Task: estimate the vdW-DF-cx result for an In-for-Ga substitution (In_Ga) in ordered Ga0.25Al0.75Sb (space group Pm) (1-in-4 replacement) (remark: doubtful: it includes the strain energy of another functional's geometry).
Answer: substitutional energy 0.16 eV

Task: estimate the r2SCAN+rVV10 result for a Si-for-P substitution (Si_P) in As2In4NP (space group Pmm2) (1-in-4 replacement) (remark: doubtful: it includes the strain energy of another functional's geometry).
Answer: substitutional energy 1.81 eV

Task: estimate the TPSS result for a Zn-for-Al substitution (Zn_Al) in AlAsInSb (space group R3m) (1-in-7 replacement) (remark: doubtful: it includes the strain energy of another functional's geometry).
Answer: substitutional energy 0.89 eV

Q: What does r²SCAN give for a Pt-for-Co substitution (Pt_Co) in CoNi2Ga3 intermetallic (space group P4/mmm) (1-in-4 replacement)?
A: The substitutional energy is -0.93 eV.

Q: What does LDA give for As substituting for Co in fluorite-type CoSi2 (space group Fm-3m) (1 in 8) (remark: doubtful: it includes the strain energy of another functional's geometry)?
A: The substitutional energy is 2.95 eV.

Task: estimate the r2SCAN+SOC result for Ge substituting for As (site 3 of 4) in In3Al3N2As4 (space group P3m1) (1 in 12) (remark: doubtful: it includes the strain energy of another functional's geometry).
Answer: substitutional energy 2.08 eV

Task: estimate the HSE result for a Cd-for-Cu substitution (Cd_Cu) in Y4RuCu2Zn intermetallic (space group R-3m) (1-in-8 replacement).
Answer: substitutional energy -0.18 eV

Q: What does HSE give for a Te-for-S substitution (Te_S) (site 1 of 2) in S3Sc4Si (space group I4/mmm) (1-in-12 replacement)?
A: The substitutional energy is 2.16 eV.

Task: estimate the GGA-PBEsol result for a Ni-for-Ag substitution (Ni_Ag) in L12 AgPt3 (space group Pm-3m) (1-in-8 replacement).
Answer: substitutional energy -0.23 eV

Q: What does SCAN+rVV10 give for Bi substituting for Se (site 7 of 7) in a sheet of Sn4SSe7 (1 in 21) (remark: doubtful: it includes the strain energy of another functional's geometry)?
A: The substitutional energy is 1.85 eV.

Task: estimate the HSE result for a Pb-for-Ge substitution (Pb_Ge) (site 1 of 3) in magnesium lanthanum iridium germanide MgLa2Ir3Ge4 (space group C222) (1-in-12 replacement).
Answer: substitutional energy 1.81 eV

Task: estimate the GGA-PBEsol result for Lu substituting for Sc in thortveitite (Sc2Si2O7) (space group C2/m) (1 in 6).
Answer: substitutional energy -0.14 eV

Q: What does LDA give for a Ga-for-Ge substitution (Ga_Ge) in titanium iridium germanide Ti3Ir2Ge3 (space group P-62m) (1-in-9 replacement) (remark: doubtful: it includes the strain energy of another functional's geometry)?
A: The substitutional energy is 0.05 eV.

Task: estimate the BEEF-vdW result for an Ir-for-Pd substitution (Ir_Pd) in magnesium palladium nickel oxide MgPdNiO4 (space group Imma) (1-in-4 replacement) (remark: doubtful: it includes the strain energy of another functional's geometry).
Answer: substitutional energy -0.77 eV

Q: What does HSE give for a Ga-for-Si substitution (Ga_Si) in FLiO4SiSr2 (space group P21/m) (1-in-4 replacement) (remark: doubtful: it includes the strain energy of another functional's geometry)?
A: The substitutional energy is 6.73 eV.

Q: What does HSE give for a Ge-for-Ga substitution (Ge_Ga) in tantalum gallium carbide Ta10Ga6C (space group P-31m) (1-in-12 replacement)?
A: The substitutional energy is -0.54 eV.

Q: What does GGA-PBEsol give for an In-for-Ge substitution (In_Ge) in BeCdGeO4 (space group I-4) (1-in-5 replacement)?
A: The substitutional energy is 3.74 eV.

Task: estimate the HSE result for a Se-for-S substitution (Se_S) in yttrium tin sulfide Y5SnS4 (space group I4/m) (1-in-12 replacement).
Answer: substitutional energy 0.34 eV

Task: estimate the GGA-PBEsol result for a Sn-for-Al substitution (Sn_Al) (next to 6 Al, 3 Ta and 3 Zr) in zirconium tantalum aluminum carbide Zr3Ta3Al2C4 (space group P3m1) (1-in-6 replacement).
Answer: substitutional energy -0.42 eV

Task: estimate the MACE-MPA-0 (machine-learned potential) result for a Hf-for-Sn substitution (Hf_Sn) in stannite copper zinc tin sulfide (1-in-4 replacement).
Answer: substitutional energy -2.73 eV

Q: What does GGA-PBEsol give for Lu substituting for Sc (next to 1 Fe, 6 Sc and 7 Zn) in Sc6FeZn5 (space group C2/m) (1 in 12)?
A: The substitutional energy is 0.19 eV.

Q: What does PET-OMat-S (machine-learned potential) give for an As-for-P substitution (As_P) (4-fold site) in Cu4GeP3Sr2 (space group P-4m2) (1-in-12 replacement)?
A: The substitutional energy is -0.06 eV.

Q: What does HSE give for Ga substituting for Ni in NiAl3 (space group Pnma) (1 in 8)?
A: The substitutional energy is 2.41 eV.

Task: estimate the HSE result for P substituting for C (site 4 of 5) in Ti3VWC5 (space group R3m) (1 in 20).
Answer: substitutional energy 0.65 eV